Simulation summary

Formula  System  Functional  Remark  Energy of the heaped or upright form less the flat-lying form [eV]
cluster of 2 Ag atoms on Al(111)  adsorption only, no surface reaction  RPBE  the same calculation in r2SCAN+rVV10 missed its lab check  0.91
cluster of 5 Co atoms on Mo(110)  adsorption only, no surface reaction  RPBE  the same calculation in r2SCAN+rVV10 missed its lab check; its magnetic state differs between methods  0.61
Ir_3/TiN(100) (clean surface)  adsorption only, no surface reaction  RPBE  the same calculation in r2SCAN+rVV10 missed its lab check  -0.60
Re_5 cluster on monolayer WSe₂  adsorption only, no surface reaction  rev-vdW-DF2  the same calculation in r2SCAN+rVV10 missed its lab check  -1.98
a 3-atom Ti cluster on α-cristobalite SiO2(101) with 4.9 single silanols per nm²  unreacted with the surface  DFT (PBEsol)  the same calculation in r2SCAN+rVV10 missed its lab check; may include a change of the surface itself; rests on an intact structure that is metastable against reacting with the surface; the flat form isn't level  0.80
cluster of 4 In atoms on Ta(110)  adsorption only, no surface reaction  RPBE  the same calculation in r2SCAN+rVV10 missed its lab check  0.43
Ti_5/TiC(100) (clean surface)  adsorption only, no surface reaction  RPBE  the same calculation in r2SCAN+rVV10 missed its lab check; rests on an intact structure that is metastable against reacting with the surface; the program warned about an electronic state  0.81
3-atom Au cluster on the bare, p(2×2)-reconstructed Si(100) surface with buckled dimers  adsorption only, no surface reaction  DFT (PBEsol)  the same calculation in r2SCAN+rVV10 missed its lab check; may include a change of the surface itself; rests on an intact structure that is metastable against reacting with the surface  0.94
Ni_4/GaN(10-10) (clean surface)  adsorption only, no surface reaction  DFT (PBEsol)  the same calculation in r2SCAN+rVV10 missed its lab check  0.74
Cu_5/NiAl(110) (clean surface)  adsorption only, no surface reaction  r²SCAN+rVV10  this method missed its lab check  0.60
a 2-atom W cluster on hydroxylated α-Al2O3(0001), with 15.3 bridging OH per nm²  unreacted with the surface  HSE06+D3(BJ)//r²SCAN+rVV10  the same calculation in r2SCAN+rVV10 missed its lab check; may include a change of the surface itself; rests on an intact structure that is metastable against reacting with the surface; the flat form isn't level  -0.14
cluster of 4 Rh atoms on Ru(0001)  adsorption only, no surface reaction  DFT (PBEsol)  the same calculation in r2SCAN+rVV10 missed its lab check; a larger cell may hold a lower, longer shape  1.54
Co_2 cluster on monolayer WS₂  adsorption only, no surface reaction  DFT (PBEsol)  the same calculation in r2SCAN+rVV10 missed its lab check; rests on an intact structure that is metastable against reacting with the surface  1.34
Mo_5 cluster on monolayer MoTe₂  adsorption only, no surface reaction  DFT (PBEsol)  the same calculation in r2SCAN+rVV10 missed its lab check; the flat form isn't level  -1.49
Nb_2 cluster on monolayer MoS₂  adsorption only, no surface reaction  rev-vdW-DF2  the same calculation in r2SCAN+rVV10 missed its lab check; the heaped form may be barely stable, or a saddle  1.82
cluster of 5 Ru atoms on Cu(111)  adsorption only, no surface reaction  RPBE  the same calculation in r2SCAN+rVV10 missed its lab check; the program warned about an electronic state; its magnetic state differs between methods  -0.07
a 5-atom Pd cluster on bare tetragonal W2N(001), of the β-Mo2N type  unreacted with the surface  DFT (PBEsol)  the same calculation in r2SCAN+rVV10 missed its lab check; the surface is metastable, as it has a lower form  2.56
W_6 cluster on the clean Ta-terminated θ-TaN(0001) surface  adsorption only, no surface reaction  DFT (PBEsol)  the same calculation in r2SCAN+rVV10 missed its lab check; a larger cell may hold a lower, longer shape  0.77
a 4-atom Pt cluster on bare TaC(100)  unreacted with the surface  DFT (PBEsol)  the same calculation in r2SCAN+rVV10 missed its lab check  0.13
m-ZrO₂(-111)-supported Cu_6 cluster (bare support)  adsorption only, no surface reaction  r²SCAN+rVV10  this method missed its lab check  0.52
Cu_2/MgO(100) (clean surface)  adsorption only, no surface reaction  rev-vdW-DF2  the same calculation in r2SCAN+rVV10 missed its lab check  -0.32
m-HfO₂(-111)-supported Ru_3 cluster (bare support)  adsorption only, no surface reaction  r²SCAN+rVV10  this method missed its lab check; the flat form isn't level  -0.14
cluster of 5 Nb atoms on W(110)  adsorption only, no surface reaction  RPBE  the same calculation in r2SCAN+rVV10 missed its lab check  1.22
Ni_4/β-Si₃N₄(0001) (bare surface)  adsorption only, no surface reaction  rev-vdW-DF2  the same calculation in r2SCAN+rVV10 missed its lab check; an atom lies within the surface; the surface is metastable, as it has a lower form  1.10
a 3-atom Ir cluster on Co(0001)  unreacted with the surface  r²SCAN+rVV10  this method missed its lab check; the heaped form may be barely stable, or a saddle  1.89
W_5/ZrN(100) (clean surface)  adsorption only, no surface reaction  r²SCAN+rVV10  this method missed its lab check; the program warned about an electronic state  -1.10
cluster of 5 Ru atoms on Pt(111)  adsorption only, no surface reaction  r²SCAN+rVV10  this method missed its lab check  0.54